Calculated properties

1. anatase TiO2 [I41/amd], Mn on Ti's site, charge -1, spin 2, about D2d symmetry: HSE net unpaired spin on all manganese atoms combined 3.72 electrons, net unpaired spin on all oxygen atoms combined 0.14 electrons, net unpaired spin on all titanium atoms combined 0.13 electrons
2. rutile tin dioxide, Mn atom occupying a Sn lattice site, +1 charge state, total spin 2, close to C2v: HSE net unpaired spin on all manganese atoms combined 2.96 electrons, net unpaired spin on all oxygen atoms combined 1.03 electrons, net unpaired spin on all tin atoms combined 0.01 electrons